HSE06 predicts that a defect pair of Ge at the Si position and an O vacancy (Ge(Si)–V(O)) in α-quartz SiO₂ [No. 154] (charge -1, spin 1/2, about C1 symmetry, nucleus: Si with 3 O at 1.64 to 1.66 Å and 1 Ge at 2.62 Å, 2.62 Å from the atom with the most spin) (remark: a lower, rearranged state exists; the isotropic part lacks core polarization) has a principal ²⁹Si hyperfine value (smallest in size) of -929 MHz, a principal ²⁹Si hyperfine value (middle in size) of -932 MHz and a principal ²⁹Si hyperfine value (largest in size) of -1029 MHz.

r²SCAN gives the Σ55 (9-52)[11-2] symmetric tilt grain boundary in bcc Mo (remark: not checked against measurements) a work of separation of 4.47 J/m².

optB88-vdW//r²SCAN+rVV10 predicts that the reaction OH* + CF3C2H4SH → C3H4F3S* + H2O on amorphous HfO₂ film surface with an areal OH density of 6.7/nm² (1.19 nm² cell) (remark: r2SCAN+rVV10 missed its lab check on barriers; one patch of a glass that a learned potential made) has an activation barrier (from the adsorbed state) of 0.20 eV and a transition-state energy (relative to the separated reactants) of -0.98 eV.

LAK on r²SCAN geometries predicts that an O atom (bonded to 1 In and 2 Ga; 2.59 Å from the defect) at interstitial H (charge -1; as H on metal; nearest metals In at 1.7 Å, Ga at 2.7 Å, Zn at 3.0 Å, Zn at 3.3 Å and Ga at 3.5 Å) in low-density amorphous structure of InGaZnO₄ at 5.24 grams per cubic centimetre (remark: such values missed their lab check; a learned potential made the glass; usually not the lowest form at this charge) has a quadrupole coupling C_Q of ¹⁷O of 5.75 MHz.

r²SCAN + transition-state theory with r²SCAN vibrations gives ZrSi [Cmcm] (0.2 at.% excess Si) (remark: this method missed its lab check on diffusion in compounds; a lower path may exist) a Arrhenius activation energy at 300 °C of the net-transport (not tracer) diffusivity of Si (along b) of 3.66 eV, a log10 of the net-transport (not tracer) diffusivity of Si in cm²/s at 100 °C (along b) of -54.7, a log10 of the net-transport (not tracer) diffusivity of Si in cm²/s at 300 °C (along b) of -37.4, a log10 of the net-transport (not tracer) diffusivity of Si in cm²/s at 400 °C (along b) of -32.7, a prefactor of the net-transport (not tracer) diffusivity of Si (along b) of 6e-06 cm²/s and an activation volume of the net-transport (not tracer) diffusivity of Si (along b) of 1.28 atomic volumes.

rev-vdW-DF2 predicts that Si(CH₃)₃(N(CH₃)₂) on the (110) surface of tungsten has a zero-point energy change on adsorption of 0 eV, a net Bader charge on the adsorbate of -0.07 e, a work function change on adsorption (one adsorbate per 1.14 nm²) of -1.35 eV and a highest harmonic wavenumber of the adsorbate of 3027 cm-1.

RPBE//rev-vdW-DF2 predicts that the elementary step CH₂CH* → CH₂C* + H* on β-Mo₂N(001) (Mo/N termination) (remark: the top lies below the separated reactants or products) has an activation barrier from the adsorbed reactant of -0.01 eV.

r²SCAN+rVV10 gives the band of the scissor of SiH2 bonded to C and Si (one mode per cell) at the reacting site after the step SiH3CH3(g) → SiH2CH3* + H* (at the two atoms of one dimer (bare Si and bare Si)) on bare Si(001)-2×1 (2.4 nm² cell) (remark: not checked against measurements; this method's intensities are noisy on Si and Ge, and weak ones by twofold or more; the product may have lower forms) an infrared intensity (per cell, field normal to the surface) of 0.2 km/mol.

HSE06 on r²SCAN geometries predicts that an O atom (bonded to 2 Ga and 1 Zn; 3.23 Å from the defect) at an O vacancy (charge 0; the missing O was bonded to 1 Ga and 3 Zn; nearest metals Zn at 1.5 Å, Ga at 1.7 Å, Zn at 1.8 Å, Zn at 2.5 Å and Ga at 3.3 Å) in amorphous Ga-Zn oxide (Ga:Zn = 1:1) (remark: such values missed their lab check; a learned potential made the glass) has a quadrupole coupling C_Q of ¹⁷O of 5.41 MHz.

r²SCAN+rVV10 predicts that polar orthorhombic (space group No. 29) HfO₂ co-substituted with La (6.25% of cation sites) and Si (3.12% of cation sites) plus compensating O-site vacancies (1.56% of O sites) (stress-free, one quasi-random Hf29La2SiO63 cell) (remark: not checked against measurements; a more distorted form of the stress-free polar phase is lower) has a Hill bulk modulus of 210 GPa and a Hill shear modulus of 99 GPa.

r²SCAN + T-matrix and Boltzmann transport gives Sb at the In position (Sb(In)) in bixbyite In₂O₃ [No. 206] (S6-symmetric In site, charge +2, no free-carrier scattering, 1e20 defects/cm³) (remark: this method missed its lab check on dopants that give free carriers; the defect's scattering is probably a little low) a mean phonon-defect scattering rate from the force-constant change alone (0.5 THz) of 0.0060 ns⁻¹, a mean phonon-defect scattering rate from the force-constant change alone (1 THz) of 0.098 ns⁻¹, a mean phonon-defect scattering rate from the force-constant change alone (1.5 THz) of 0.53 ns⁻¹, a mean phonon-defect scattering rate from the force-constant change alone (2 THz) of 1.8 ns⁻¹, a mean phonon-defect scattering rate from the force-constant change alone (3 THz) of 17 ns⁻¹ and a mean phonon-defect scattering rate from the force-constant change alone (4 THz) of 44 ns⁻¹.

ωB97X-D3(BJ) predicts that the transition state for the gas-phase reaction of WF₆ with SiH₃NHSiH₃ to give W(N(SiH₃)₂)F₅ and HF (singlet path; second reactant: a molecular model of an imide bridge; surface modeled: silicon nitride) has a H-F distance (forming bond) of 1.03 Å and a H-F Mayer bond order (forming bond) of 0.69.

rev-vdW-DF2 predicts that Ti(CH3CH(CH3)O)4(NH2) adsorbed on N/Ti-terminated TiN(100) has a shortest bond from adsorbate Ti to surface N of 2.08 Å, a shortest bond from adsorbate Ti to surface Ti of 3.03 Å, a shortest bond from adsorbate O to surface Ti of 2.06 Å, a shortest bond from adsorbate N to surface Ti of 2.14 Å, a longest C-C bond length within the adsorbate of 1.53 Å and a longest Ti-O bond length within the adsorbate of 2.03 Å.

HSE06 band edges on the r²SCAN+rVV10 line-up gives a w-GaN(0001) parallel-plate capacitor (NiAl(110) plates, shorted, V = 0) (8 cation planes thick, CsCl-type NiAl strained to fit the film, abrupt single-domain model) (remark: this method missed its lab check; a band edge is near the Fermi level in r2SCAN+rVV10, so carriers may spill into the film; in GaN, electron barriers came out too high and hole barriers too low) an electron barrier (interface that the polarization points away from) of 0.67 eV, an electron barrier (interface that the polarization points toward) of 1.52 eV, a hole barrier (interface that the polarization points away from) of 2.58 eV and a hole barrier (interface that the polarization points toward) of 1.73 eV.

ωB97X-D3(BJ) predicts that the gas-phase oxidative addition of SiH₂Cl₂ to PtCl₂(CO) to form PtH(SiHCl₂)Cl₂(CO) has a Hirshfeld charge on the Pt in the first reactant of 0.41 e, a Si-H distance (reacting bond in the second reactant) of 1.47 Å, a Si-H Mayer bond order (reacting bond in the second reactant) of 0.94 and a Hirshfeld charge on the Si in the second reactant of 0.35 e.

ωB97M-V//ωB97X-D3(BJ) predicts that the gas-phase abstraction Si(CH3)3(N(CH3)2) + H → Si(CH2)(CH3)2(N(CH3)2) + H2 has a Eckart tunneling factor at the highest transition state (100 °C) of 4.3, a Eckart tunneling factor at the highest transition state (200 °C) of 2.4, a Eckart tunneling factor at the highest transition state (300 °C) of 1.8 and a Eckart tunneling factor at the highest transition state (400 °C) of 1.5.